Ba7GaBi2O2 [I4/mmm, No. 139], (001) slab, 14.4 Å thin film
functional: AM05
work function: 1.84 eV

Al6N2P3As [Cm, No. 8], substitutional C impurity at the N site (C_N) (site 1 of 2), 1 out of 6
functional: HSE
computed widest gap near the Fermi level: 1.028 eV
computed gap between filled and empty levels: 0.000 eV